With PBEsol, we obtain for eulytine-type Bi$_{4}$Ge$_{3}$O$_{12}$ an E$_{form}$ of -1.53 eV atom⁻¹.
Calculations on CsMoTcO$_{7}$ (space group Pma2) with r²SCAN+U+rVV10 yield an E$_{form}$ of -1.81 eV atom⁻¹.
With r²SCAN+rVV10, we obtain for Bi$_{9}$Te$_{13}$ (space group Cm) an E$_{form}$ of -0.18 eV atom⁻¹.
With r2SCAN, we obtain for NaReN$_{2}$ (space group P$\bar{6}$m2) an E$_{form}$ of -0.49 eV atom⁻¹.
Calculations on Pb$_{3}$TiO$_{8}$ (space group P2/c) with r²SCAN+rVV10 yield an E$_{form}$ of -1.61 eV atom⁻¹.
Calculations on KNaCuNbOTe$_{3}$ (space group P2$_{1}$/c) with r2SCAN yield an E$_{form}$ of -1.08 eV atom⁻¹.
With r²SCAN+rVV10, we obtain for LiSbSeS (space group Cc) an E$_{form}$ of -0.75 eV atom⁻¹.
Calculations on CsRbGa$_{2}$S$_{4}$ (space group C2/c) with r2SCAN yield an E$_{form}$ of -1.25 eV atom⁻¹.
With HSE06, we obtain for Zn(OH)F (space group Pnma) an E$_{form}$ of -1.73 eV atom⁻¹.
With r2SCAN, we obtain for Ca$_{2}$MgMoO$_{6}$ (space group R3) an E$_{form}$ of -2.87 eV atom⁻¹.
Calculations on CaCoC$_{2}$ (space group Cmcm) with r2SCAN yield an E$_{form}$ of -0.10 eV atom⁻¹.
With r2SCAN, we obtain for CoSi4 (space group I4/mmm) an E$_{form}$ of -0.11 eV atom⁻¹.